| Crystal | Symmetry | Case | Theory | Remark | Result |
|---|---|---|---|---|---|
| amorphous In-Ga oxide (In:Ga = 1:2) | - | O atom (bonded to 1 In and 2 Ga; 3.84 Å from the defect) (the higher in coupling of 2 such) at an O vacancy (charge +2; the missing O was bonded to 1 In and 2 Ga; nearest metals Ga at 2.0 Å, Ga at 2.1 Å, In at 2.2 Å, Ga at 3.3 Å and Ga at 3.5 Å) | HSE06 on r²SCAN geometries | such values missed their lab check; a learned potential made the glass | nuclear quadrupole coupling constant C_Q of ¹⁷O 4.31 MHz |
| HfN | Fm-3m | He trapped at a vacancy of N, He next to 3 Hf and 3 N, including the vacancy's formation, He taken from He gas, removed N referred to the pure element | DFT (r2SCAN) | not checked against measurements | solution energy E_sol excluding zero-point energy 6.94 eV; zero-point-corrected energy of solution ΔE_sol 7.05 eV |
| H transfer to the surface (Si2H6* → SiH3SiH2* + H*) on the Si-terminated Mo3Si(110) slab with a preadsorbed F layer of 17.7 atoms nm⁻² | - | 1.35 nm² of surface per periodic cell | optB88-vdW//rev-vdW-DF2 | the same calculation in rev-vdW-DF2 missed its lab check on clean surfaces' barriers; the surface itself rearranges; it may split as it lands; the layer rearranges into a higher form than its reference, and a lower one may exist | forward barrier E_a,fwd, referenced to the adsorbed reactant 2.51 eV |
| amorphous InGaZnO4 surface model (OH coverage = 6.9 nm⁻²) | - | band of the O-H stretch of hydrogen-bonded OH bonded to In and Zr (one mode per cell) at the reacting site before the step O-ZrCl3* + H2O → O-ZrCl2(OH)* + HCl (earlier: ZrCl4 binds at O-H and loses Cl as HCl), cell covering 1.2 square nanometres | rev-vdW-DF2 | not checked against measurements; one small patch, and a learned potential made the glass; other bonds also changed, which the equation doesn't show | absolute IR intensity A per cell (E-field perpendicular to the surface) 420 km/mol |